Calculated properties

compound, case, theory, remark, IR intensity per cell from the dynamic dipole normal to the surface [km/mol]
α-cristobalite SiO₂(101) with a single-silanol density of 4.9 nm⁻², "band of the antisymmetric Si-O stretch of O bonded to two Si (one mode per cell) at the reacting site before the step O-SiMe3* + SiCl4 → O-SiCl3* + SiMe3Cl (earlier: SiMe3(NMe2) binds at O-H and loses NMe2 as HNMe2), lateral cell size 1.6 nm²", rev-vdW-DF2, not checked against measurements, 340